DFT results

Task: estimate the r2SCAN result for Zr3NbMoMnGe3 [P212121].
Answer: total magnetic moment per atom 0.00 μ_B/atom

Task: estimate the r2SCAN result for AlTlS2 [C2/c, no. 15].
Answer: total magnetic moment per atom 0.00 μ_B/atom

Task: estimate the r2SCAN+D4 result for VNH3O2F [Pc, no. 7].
Answer: total magnetic moment per atom 0.00 μ_B/atom

Task: estimate the r2SCAN result for NiVSi [Pnma, no. 62].
Answer: total magnetic moment per atom 0.00 μ_B/atom

Q: What does r2SCAN+rVV10 give for CdCaTe2 [Pna21, no. 33]?
A: The total magnetic moment per atom is 0.00 μ_B/atom.

Task: estimate the r2SCAN result for PbBa2O3 [P213, no. 198].
Answer: total magnetic moment per atom 0.00 μ_B/atom

Q: What does r2SCAN give for Mo3C2 [R-3c, no. 167]?
A: The total magnetic moment per atom is 0.00 μ_B/atom.

Q: What does HSE06 give for TaHfBaNaO6 [F-43m, no. 216]?
A: The total magnetic moment per atom is 0.00 μ_B/atom.

Q: What does r2SCAN give for Hf2YbN2 [R-3m, no. 166]?
A: The total magnetic moment per atom is 0.00 μ_B/atom.

Q: What does HSE06 give for TiMgN2 [R-3m, no. 166]?
A: The total magnetic moment per atom is 0.00 μ_B/atom.

Task: estimate the r2SCAN result for Sr27O26Te [Fm-3m].
Answer: total magnetic moment per atom 0.00 μ_B/atom

Task: estimate the r2SCAN result for FePtSi [Pnma].
Answer: total magnetic moment per atom 0.00 μ_B/atom

Task: estimate the r2SCAN result for U3GeSi4 [Amm2, no. 38].
Answer: total magnetic moment per atom 0.00 μ_B/atom

Task: estimate the r2SCAN result for Ga2Co3Y [Cmmm, no. 65].
Answer: total magnetic moment per atom 0.00 μ_B/atom

Q: What does HSE06+D3 give for C3AsN3F8 [C2/c, no. 15]?
A: The total magnetic moment per atom is 0.00 μ_B/atom.

Task: estimate the r2SCAN result for GaPtNi2 [Cmcm, no. 63] (remark: the magnetic order is undecided).
Answer: total magnetic moment per atom 0.00 μ_B/atom